Calculated properties

Ti substituting for In in AgCd2InS4 (I-42m) (1 in 5) was studied in MACE-MPA-0 (machine-learned potential), where its substitution energy equals -1.4 eV.

Ti2NbGe6 (#21) was studied in HSEsol, where its computed band gap equals 0.0 eV.

Hf11CdSi8 (I4/m) was studied in LAK, where its density of states within about 0.4 eV of the Fermi level equals 0.458 states/eV per atom.

Pt substituting for As (6-fold site) in α-As2Te3 (C2/m) (1 in 12) was studied in r²SCAN+D3(BJ), where its substitution energy equals -0.5 eV.

Within DFT (r2SCAN), a RbVCl6(010) slab (#12) (slab thickness = 13.8 Å) is found to have a mean distance to the nearest neighbour of 2.402 Å, a distance between the film's outermost nuclei of 13.89 Å and a shortest distance between two atoms of 2.231 Å.

MgHgAs (#2) was studied in MACE-MPA-0 (machine-learned potential), where its volume equals 27 Å³ per atom.

AuInSn (Cm) was studied in DFT (PBEsol), where its lattice constant a equals 8.044 Å, its lattice constant b equals 4.642 Å and its lattice constant c equals 15.67 Å.

BeZnHg3Te5 (#1) was studied in hybrid DFT (HSE06), where its computed band gap equals 1.1 eV.

Antimony incorporated on the phosphorus sublattice in Al2BP2As (#119) (site fraction 1/18) was studied in hybrid DFT (HSE06), where its computed widest gap near the Fermi level equals 1.274 eV and its computed gap between filled and empty levels equals 1.274 eV.

CaAg2Cu9 (C2/m) was studied in hybrid DFT (HSE06), where its density of states within about 0.4 eV of the Fermi level equals 0.259 states/eV per atom.

SrHN (#107) was studied in DFT (r2SCAN), where its hole mass (harmonic mean over directions) equals 0.889 m_e.

Within DFT (r2SCAN), a neutral Kr interstitial in NaZnP (P63/mmc) (24-atom cell, from the pure elements) is found to have a formation energy of 3.0 eV.

Si substituting for In (site 2 of 5) in In5Al2P7 (P1) (1 in 10) was studied in hybrid DFT (HSE06) (remark: doubtful), where its substitution energy equals 1.5 eV.

Within hybrid DFT (HSE06), Y2Ni4AlGe3 (#115) is found to have a density of states within about 0.4 eV of the Fermi level of 0.431 states/eV per atom.

A (101) film of NbIr (about 9 Å thick, with Mn for the outermost Nb) was studied in MGGAC, where its net magnetic moment equals 0.9 μB per atom.

Within mBEEF, a neutral iron antisite on the cobalt site (8-fold site) in FeCoAl (#156) (supercell of 36 atoms) is found to have a largest spin moment on one atom of 2.796 μB.

Within DFT (r2SCAN), Cu3AgGe2S6 (P1) is found to have a formation energy of -0.4 eV per atom.

Within r²SCAN+rVV10, In substituting for Hf in Co2HfSi2 (I4/mmm) (11.1% In) is found to have a density of states within about 0.4 eV of the Fermi level of 0.487 states/eV per atom.

Within r²SCAN+SOC, the (001) surface of La2HfZrPt2 (Ibam) (4.7 Å film) is found to have a density of states within about 0.2 eV of the Fermi level of 1.164 states/eV per atom.

Within DFT (r2SCAN), the (001) surface of Ag7Cu2 (P-1) (12.0 Å film) is found to have a density of states within about 0.2 eV of the Fermi level of 0.238 states/eV per atom.

Within DFT (PBEsol), a neutral hafnium vacancy in Hf2WIrO8 (#65) (supercell of 24 atoms) is found to have a computed widest gap near the Fermi level of 0.448 eV and a computed gap between filled and empty levels of 0.000 eV.

Within hybrid DFT (HSE06), a neutral Ti vacancy in Ba2LaTi2O7 (I4/mmm) (24-atom cell) is found to have a density of states within about 0.4 eV of the Fermi level of 0.340 states/eV per atom.

Within hybrid DFT (HSE06), ZrCoZn (#189) (remark: doubtful: it relaxed to a cell whose proportions differ from the given one's by over 8%) is found to have a formation energy of -0.1 eV per atom.

A neutral bromine vacancy (3-fold site) in RbTaSBr4 (#5) (pure-element reservoirs, 28-atom supercell) was studied in DFT (r2SCAN) (remark: doubtful: it includes the strain energy of another functional's geometry), where its formation energy equals 2.8 eV.